We ran r²SCAN on wurtzite-type AlN with zinc substituted on 16.7% and silicon on 16.7% of the cation sites (film orientation (0001), +1% biaxial strain, Al32Zn8Si8N48 simulation cell, one quasi-random structure) (remark: not checked against measurements) and found that its a lattice parameter is 3.134 Å and its c-axis length is 4.978 Å.